Computed values

Compound; Space group; Functional; D(E) averaged from about 0.4 eV below to about 0.4 eV above EF [states/eV per atom]
PbIn₂O₄; C2/m, no. 12; r²SCAN; 0.144